First-principles data

formula & system & theory & remark & (0/-1) charge transition level above the VBM of amorphous In2O3 [eV] \\
\hline
interstitial hydrogen near the interface between amorphous HfO2 and the underlying amorphous In2O3 & on the a-HfO2 side, 0.5 Å from interface 2, bonds: 1 O at charge +1, 2 In at charge -1 & TASK & one site in one model; a metastable level in HSE06; its depth differs with its charge; the same calculation in HSE06 missed its lab check & 0.79 \\